{"compound": "γ-GeTe", "space_group": "Pnma", "system": "under biaxial strain of +2% in the (001) plane", "method": "r²SCAN+rVV10", "calculated energy band gap [eV]": 0.6, "experiment": "unstrained GeTe (R3m): optical gap = 0.8 eV (crystalline, approximate absorption edge, probably Burstein-shifted above the true gap)"}
{"compound": "Se", "space_group": "P3121", "system": "applied [0001]–[11-20] shear of +1.2%", "method": "PBE+D3(BJ)", "remark": "without LO-TO splitting", "ω_max(Γ) [cm-1]": 203, "experiment": "unstrained Se (trigonal selenium, P3121): highest zone-centre phonon = 237 cm⁻¹ (single crystal, A1, Raman)"}